First-principles data

Within DFT-PBEsol, HfSiC2 (P3m1) (remark: doubtful) is found to have a hole effective mass mh* harmonically averaged over directions of 0.926 m_0.
Within DFT (LDA), zinc-blende InP (F-43m) (at 6 GPa) is found to have a hole effective mass mh* harmonically averaged over directions of 0.154 m_0. As measured, InP (F-43m) at ambient pressure has a hole mass of 0.4 m_e (averaged).
hexagonal Y2O3 (P-3m1) was studied in DFT-PBE (remark: doubtful), where its hole effective mass mh* harmonically averaged over directions equals 0.907 m_0.
MgZnSe2 (P3m1) was studied in WC, where its hole effective mass mh* harmonically averaged over directions equals 0.339 m_0.
rock-salt BaS (+0.75% biaxial strain in the (111) plane) was studied in RPBE, where its hole effective mass mh* harmonically averaged over directions equals 0.625 m_0.
Within rSCAN, ordered CaSe0.5S0.5 (P4/mmm) is found to have a hole effective mass mh* harmonically averaged over directions of 0.459 m_0.
ordered Ga0.5In0.5N (R3m) was studied in DFT (r2SCAN), where its hole effective mass mh* harmonically averaged over directions equals 0.202 m_0.
Within DFT-PBE, LiZnF3 (Pm-3m) (remark: doubtful) is found to have a hole effective mass mh* harmonically averaged over directions of 1.318 m_0.
zinc-blende Si0.5Ge0.5 (F-43m) (+0.5% biaxial strain in the (001) plane) was studied in GLLB-SC, where its hole effective mass mh* harmonically averaged over directions equals 0.165 m_0.
Li3Sb (Fm-3m) (+0.8% biaxial strain in the (001) plane) was studied in DFT (r2SCAN), where its hole effective mass mh* harmonically averaged over directions equals 0.296 m_0, its total energy per atom referenced to zero strain equals 0.242 meV/atom and its average in-plane normal stress (+ tensile, − compressive) equals 0.412 GPa.
Within MS2, KAs4O6Br (P6/mmm) (on the lattice of KAs4O6Cl) is found to have a hole effective mass mh* harmonically averaged over directions of 1.080 m_0.
Within DFT-PBE, dolomite CaMgC2O6 (R-3) (at 9 GPa) (remark: doubtful) is found to have a hole effective mass mh* harmonically averaged over directions of 3.933 m_0.
antifluorite Rb2S was studied in DFT (LDA) (remark: doubtful), where its hole effective mass mh* harmonically averaged over directions equals 2.237 m_0.
Within DFT-PBEsol, antifluorite Li2Te (Fm-3m) (+1.2% uniaxial strain along [111]) is found to have a hole effective mass mh* harmonically averaged over directions of 0.452 m_0, a total energy per atom referenced to zero strain of 0.512 meV/atom and an applied uniaxial stress (σ > 0 for tension) of 0.611 GPa.
La2O2Te (I4/mmm) (+3% biaxial strain in the (001) plane) was studied in DFT-PBE (remark: doubtful), where its hole effective mass mh* harmonically averaged over directions equals 0.535 m_0.
Within DFT (r2SCAN), GaB2N2P (I-4m2) (+2.4% biaxial strain in the (001) plane) is found to have a hole effective mass mh* harmonically averaged over directions of 0.360 m_0, a total energy per atom referenced to zero strain of 13.31 meV/atom and an average in-plane normal stress (+ tensile, − compressive) of 9.087 GPa.
magnesite (MgCO3) (R-3c) was studied in DFT-PBEsol, where its hole effective mass mh* harmonically averaged over directions equals 3.156 m_0.
Within DFT-PBEsol, zinc-blende ZnS is found to have a hole effective mass mh* harmonically averaged over directions of 0.354 m_0, a Hill-averaged shear modulus GH of 34.58 GPa, an aggregate Young's modulus Y (VRH) of 90.42 GPa, a C11 of 106.5 GPa and a C12 of 64.23 GPa. As measured, it has a hole mass of 0.59 m_e (zincblende, 300 K), a shear modulus of 31.2 GPa (β), a Young's modulus of 74 GPa (polycrystal, CVD, treated at high temperature and pressure), a C11 of 106.7 GPa (zincblende) and a C12 of 64.6 GPa (sphalerite, single crystal, 298 K).
Within DFT-PBEsol, KCdP (P4/nmm) (remark: doubtful) is found to have a hole effective mass mh* harmonically averaged over directions of 0.510 m_0.
Within WC, zinc-blende CdTe (F-43m) (-1.2% biaxial strain in the (001) plane) is found to have a hole effective mass mh* harmonically averaged over directions of 0.131 m_0. In experiments on unstrained CdTe (zincblende, F-43m), the hole mass is 0.66 m_e.
Within SCAN, T2-MgAl2C2 (P-3m1) (-1.6% biaxial strain in the (11-20) plane) (remark: doubtful) is found to have a hole effective mass mh* harmonically averaged over directions of 0.612 m_0.
cubic perovskite BaSnO3 was studied in PW91 (remark: doubtful), where its hole effective mass mh* harmonically averaged over directions equals 1.003 m_0.
Within revPBE+D3(BJ), InAlN2 (R3m) (+1.6% biaxial strain in the (0001) plane) is found to have a hole effective mass mh* harmonically averaged over directions of 0.352 m_0, a total energy per atom referenced to zero strain of 6.233 meV/atom and an average in-plane normal stress (+ tensile, − compressive) of 5.016 GPa.
Within DFT (r2SCAN), Tl2CdCl4 (I4/mmm) (on the lattice of Cs2CdCl4) (remark: doubtful) is found to have a hole effective mass mh* harmonically averaged over directions of 1.510 m_0.
Within DFT (LDA), NaNCO (R3m) (+1.5% biaxial strain in the (0001) plane, other dimensions held) is found to have a hole effective mass mh* harmonically averaged over directions of 2.303 m_0.
rock-salt CsI was studied in DFT (LDA), where its hole effective mass mh* harmonically averaged over directions equals 0.959 m_0, its Hill-averaged shear modulus GH equals 5.16 GPa, its aggregate Young's modulus Y (VRH) equals 13.74 GPa, its C11 equals 34.70 GPa and its C12 equals 2.85 GPa. Measurements on CsI (cubic, Pm-3m) find a shear modulus of 7.1 GPa (293 K, polycrystal average from single-crystal data) and a Young's modulus of 18 GPa (polycrystal, 293 K).
B2NP (I-42d) (+1% biaxial strain in the (110) plane) was studied in DFT-PBEsol, where its hole effective mass mh* harmonically averaged over directions equals 0.601 m_0, its Hill-averaged shear modulus GH equals 218.5 GPa, its aggregate Young's modulus Y (VRH) equals 496.3 GPa, its total energy per atom referenced to zero strain equals 3.163 meV/atom and its average in-plane normal stress (+ tensile, − compressive) equals 5.973 GPa.
cubic CdSe (F-43m) (+1% biaxial strain in the (001) plane) was studied in DFT-PBE, where its hole effective mass mh* harmonically averaged over directions equals 0.151 m_0, its total energy per atom referenced to zero strain equals 0.666 meV/atom and its average in-plane normal stress (+ tensile, − compressive) equals 0.347 GPa. As measured, unstrained CdSe (P63mc) has a hole mass of 0.6 m_e.
zinc-blende AlAs (F-43m) (at 0.5 GPa) was studied in DFT-PBEsol, where its hole effective mass mh* harmonically averaged over directions equals 0.234 m_0.
ordered Cs0.75K0.25H (Pm-3m) was studied in DFT (LDA), where its hole effective mass mh* harmonically averaged over directions equals 0.494 m_0, its Hill-averaged shear modulus GH equals 8.54 GPa, its aggregate Young's modulus Y (VRH) equals 21.03 GPa, its highest Gamma-point phonon wavenumber of the calculated cell equals 596.5 cm-1, its νH equals 0.232 and its aggregate compressional wave velocity VP equals 2.671 km/s.
Within DFT (LDA), RbLiSe (P4/nmm) is found to have a hole effective mass mh* harmonically averaged over directions of 0.820 m_0.
Within DFT-PBEsol, Ga3BP4 (P-43m) is found to have a hole effective mass mh* harmonically averaged over directions of 0.327 m_0, a Hill-averaged shear modulus GH of 64.76 GPa, an aggregate Young's modulus Y (VRH) of 159.6 GPa, a highest Gamma-point phonon wavenumber of the calculated cell of 588.5 cm-1, a ΔE_mix vs. F-43m BP and F-43m GaP of 131.6 meV/atom and a νH of 0.233.